First-principles data

r2SCAN+rVV10 run on CoSbS [Pca21] finished: bulk modulus B_0 = 126 GPa
r2SCAN+rVV10 run on rhombohedral CsSbO3 [R-3, No. 148] finished: bulk modulus B_0 = 48 GPa
r²SCAN run on monoclinic WAl3 [C2, No. 5] finished: bulk modulus B_0 = 144 GPa
r2SCAN+rVV10 run on rhombohedral Rb2BaCr2O8 [R-3m, No. 166] finished: bulk modulus B_0 = 46 GPa
r2SCAN+rVV10 run on monoclinic HfNb3Se2 [Cm, No. 8] finished: bulk modulus B_0 = 100 GPa
r²SCAN run on orthorhombic cobalt ditelluride [Pbcn, No. 60] finished: bulk modulus B_0 = 77 GPa
r²SCAN run on orthorhombic YF3 [Pnma] finished: bulk modulus B_0 = 123 GPa
r²SCAN run on pyrochlore gadolinium hafnate finished: bulk modulus B_0 = 182 GPa
r²SCAN run on monoclinic WNi6Sn [P2_1/m, No. 11] finished: bulk modulus B_0 = 217 GPa
r2SCAN+rVV10 run on CaTh2N3F [R-3m] finished: bulk modulus B_0 = 135 GPa
r2SCAN+rVV10 run on orthorhombic Cu2CdSnTe2S2 [Fmm2, No. 42] finished: bulk modulus B_0 = 61 GPa
r²SCAN run on trigonal KCo4Si8 [P-3m1, No. 164] finished: bulk modulus B_0 = 104 GPa
PBEsol run on CsSc2PaS4 [R-3m] finished: bulk modulus B_0 = 78 GPa
r2SCAN+rVV10 run on Cs2BaO2 [R-3m] finished: bulk modulus B_0 = 22 GPa
r²SCAN run on monoclinic CaLaCu4 [C2/m, No. 12] finished: bulk modulus B_0 = 59 GPa
r2SCAN+rVV10 run on rhombohedral HgGaSbTe [R3m, No. 160] finished: bulk modulus B_0 = 49 GPa
r2SCAN+rVV10 run on rhombohedral RbScTeSe [R3m, No. 160] finished: bulk modulus B_0 = 40 GPa
r²SCAN run on Tc2AlGe3 [Amm2] finished: bulk modulus B_0 = 181 GPa
r²SCAN run on half-Heusler ScPtSb finished: bulk modulus B_0 = 124 GPa
r2SCAN+rVV10 run on Ba2HgTe2 [P4/nmm] finished: bulk modulus B_0 = 29 GPa
r²SCAN run on Chevrel-phase PrMo6S8 finished: bulk modulus B_0 = 91 GPa
PBEsol run on Y4Sc3S8 [I4/mmm] finished: bulk modulus B_0 = 90 GPa
r2SCAN+rVV10 run on orthorhombic Na3In2P3 [Cmc2_1, No. 36] finished: bulk modulus B_0 = 42 GPa
r²SCAN run on orthorhombic ordered Ta1.5Nb3.5Pd8 [Pmmm, No. 47] finished: bulk modulus B_0 = 209 GPa